Simulation summary

formula  space group  method  result
Rb4Ba2SnP4  Cc  r²SCAN+rVV10  energy of formation -0.77 eV per atom
Rb2HgGa2Cl6  P-1  r²SCAN+rVV10  quadrupole coupling size (Ga) 42.8 MHz; highest NQR line (Ga) 21.6 MHz
vanadium tetrafluoride  C2/c  DFT-HSE06  sizes of the largest moments within atomic spheres (V) 0.74 μB
Sc₂Mn₅AlB₂  P4/mbm  DFT-r2SCAN  energy of formation -0.33 eV per atom
V₃GeC  Cmcm  DFT-r2SCAN  elastic constant (C44) 71.9 GPa; elastic constant (C55) 134 GPa; elastic constant (C66) 166 GPa
SnVSe₂  R-3m  DFT-r2SCAN  sizes of spin moments (with spin-orbit coupling, V) 1.60 μB
C4H12N4O7Zn  P-1  r²SCAN+rVV10  hole mass (at 3° from [011]) 4.5 m_e; hole mass (at 19° from the normal to the bc plane) 6.3 m_e
Cu3Ta8S24  Pm  DFT-r2SCAN  states at Fermi level with spin-orbit coupling 0.15 per eV per atom; cohesive energy with spin-orbit coupling 4.97 eV/atom
bismuth diselenide  C2/m  r²SCAN+rVV10  field gradient Vzz (Bi) -22.3 ×10²¹ V/m²; field gradient's asymmetry (Bi) 0.01; quadrupole coupling size (Bi) 228 MHz; highest NQR line (Bi) 38.0 MHz
C₇H₁₁NO₃S  Cc  r²SCAN+rVV10  energy above hull 265 meV/atom; cohesive energy 4.44 eV/atom; density 1.67 g/cm³
LaPd₄Sb₂  P4₂/mnm  DFT-r2SCAN  states at Fermi level with spin-orbit coupling 0.51 per eV per atom
Li₂Ba₂Pb₇(P₄O₁₃)₂(P₂O₇)₂  P-1  DFT-r2SCAN  mean Bader basin volume (Li) 3.1 Å³; mean Bader basin volume (Ba) 23.8 Å³; mean Bader basin volume (Pb) 21.8 Å³; mean Bader basin volume (P) 2.9 Å³; mean Bader basin volume (O) 15.8 Å³